Simulation summary

Compound, Functional, Shortest In-Si bond in the coordination sphere of the central atom [angstrom], "r_max(In–Si), central atom to ligand [angstrom]", IAO atomic charge at the In center [e], QTAIM charge on the central In [e], "M–M distance, where M is the central atom [angstrom]"
gaseous [In(SiMe3)3]2, PBE0-D3(BJ), 2.598, 2.848, -0.05, 0.33, 2.837